1. Co(0001) (clean surface), HfCl4 adsorbed on a full inhibitor layer of butanethiol (bound by BuSH → C4H9S* + ½ H2; 6.1 per nm²), 10 Pa gas pressure, 1.47 nm² cell: transition-state theory on r2SCAN+rVV10 (remark: not checked against measurements; with estimated vibrations) log10 of the equilibrium site occupancy (fraction of sites) by the intact molecule at 250 °C, neglecting reactions -10.5
2. Sn-for-Se substitution in suspended single-layer SnSe with puckered (phosphorene-like) structure: dielectric-dependent range-separated hybrid r2SCAN (remark: one charge is never the lowest in HSE06 (negative U); an unsure charge correction; a charge is only barely stable; such values missed their lab check) (1+/2+) thermodynamic transition level above the valence band edge 0.59 eV, (1+/2+) thermodynamic transition level below the conduction band edge 1.61 eV, position of the +2/+1 defect transition level relative to E_vac -4.50 eV
3. gaseous TeS, name: tellurium monosulfide: CCSD(T)//ωB97X-D3(BJ) adiabatic electron affinity 2.01 eV
4. the aqueous cleavage of the Si-Si bond of SiH3-SiH3 (a cluster model of silicon) by two HF, 3 further explicit waters, etchant at 1 mol/L, its parts already together, direct path with no adduct: r2SCAN-D4/SMD//B3LYP-D4 (remark: this method missed its lab check; the change with temperature is unreliable) decadic logarithm of the Eyring–Polanyi rate per bond in s⁻¹ at 80 °C with the pre-formed etchant complex at 1 mol dm⁻³ -5.4
5. GaN(0001) with 3/4 ML of F (1 ML = one per top-layer Ga atom), surface Ga atom (bonded to 3 N and F; 1.8 Å below the surface's top heavy atom; one of 6 alike): r2SCAN ΔSCF on r2SCAN+rVV10 geometries (remark: its lab check passed, but had no case like this; the slab has an unscreened polarization field; its calibration, in a metal, may not carry over) Ga 2p3/2 core-electron binding energy (CEBE) relative to vacuum after calibration to a single measured line 1124.56 eV
6. gas-phase dissociative ionization e⁻ + AlH(nBu) → AlH⁺ + nBu + 2 e⁻: ωB97M-V//ωB97X-D3(BJ) (remark: not checked against measurements) thermochemical threshold at 0 K 9.85 eV
7. w-ZnO:Mg with Mg at 33.3% of cation sites, (0001) epitaxial film, +2% biaxial strain, alloy modeled by one Zn32Mg16O48 SQS, polarization reversal of 48 formula units along the lowest path found without constraints: HSE06 on r2SCAN+rVV10 geometries (remark: not checked against measurements) transition-state energy for polarization switching, relative to the initial polar state 47.9 meV per formula unit
8. the gas-phase dissociative electron attachment e⁻ + Sb(OMe) → Sb + OCH3⁻: ωB97M-V//ωB97X-D3(BJ) (remark: not checked against measurements) thermochemical threshold at 0 K 1.00 eV
9. gas-phase reaction Li(tfac) → Li + tfac, tfac: trifluoroacetylacetonato: a collision-limit estimate on ωB97M(2)//PBE0-D3(BJ) (remark: not checked against measurements) common logarithm of an upper bound on the high-pressure-limit rate constant in s⁻¹ at 200 °C -37.7, common logarithm of an upper bound on the high-pressure-limit rate constant in s⁻¹ at 300 °C -28.1, common logarithm of an upper bound on the high-pressure-limit rate constant in s⁻¹ at 400 °C -21.4
10. single gas-phase pair of neutral Ca and I atoms, lowest state identified, atoms colliding head-on, vs. initial relative kinetic energy: scalar-relativistic ωB97M-V (remark: not checked against measurements) classical turning point at 1000 eV 0.609 angstrom, classical turning point at 3000 eV 0.4169 angstrom
11. SrMgPt (No. 62), r²SCAN geometry, b < a < c setting: HSE06 Sharvin conductance per unit area through the (111) plane 0.365 ×10¹⁵ S/m²
12. bare TiN(100) compared with a-Si3N4 terminated by 4.3 NH2 and 4.3 NH groups per nm², initial uptake of tricarbonyl(trimethylenemethane)ruthenium after the inhibitor butylamine (100 Pa; a full layer wherever it stays), P_prec = 10 Pa: transition-state theory on optB88-vdW//r2SCAN+rVV10 (no better than guessing on published processes) (remark: r2SCAN+rVV10 missed its lab check on sticking probabilities; first steps on ideal surfaces, not a film's selectivity; one patch of a glass that a learned potential made; the limits are for a further step that takes 1 s or no time; the slab has a lower form; this approach missed its lab check on selectivity; uptake on Si3N4 is rough; uptake on TiN(100) may be too low) lower limit of log10(uptake rate on TiN(100) / uptake rate on Si3N4) at 350 °C -28.8, upper limit of log10 of the uptake rate on TiN(100) over that on Si3N4 at 350 °C -24.4
13. the reaction CH2CCHC* → CH2C* + CHC* on Si-terminated PtSi(011) (axes b < a < c): RPBE//rev-vdW-DF2 activation energy from the adsorbed reactant 1.68 eV
14. otherwise H-covered Ge(001)-2×1, reaction BH3(g) → BH2* + H* (dissociative adsorption; BH2 goes to the Sn atom and H to the Ge atom) at the two atoms of one dimer (bare Ge and bare Sn), 2.56 nm² cell: RPBE//r2SCAN+rVV10 (remark: not checked against measurements) adsorption energy before reaction (negative if bound) -0.77 eV, reaction energy from separated reactants to product -0.81 eV
15. surface of dried amorphous SiO2, with exposed Si atoms under strain and 1.4 free OH per square nanometre, C atom (in C2H6N; bonded to 3 H and N; one of 2 alike) of reacted ZrCp(NMe2)3 (split into C9H17N2Zr (on O) and C2H6N (on Si)), adsorbed at a surface density of 0.69 × 10¹⁴ per cm²: HSE06 ΔSCF on r2SCAN+rVV10 geometries (remark: its lab check passed, but had no case like this; one small patch, and a learned potential made the glass; the surface is metastable, as it has a lower form; other products may be lower) C 1s BE (vs. E_vac of the adsorbate-free surface, one-point calibration to experiment) 291.13 eV
16. bare β-Si3N4(10-10), etch step Cl2(g) → Cl (on 1 N) + Cl (on 1 Si), with the surface's N-Si parted (Cl2 breaking its Cl-Cl bond), 1.32 nm² cell: r2SCAN+rVV10 (remark: not checked against measurements; no saddle was found) activation barrier with respect to the path's initial configuration 0.00 eV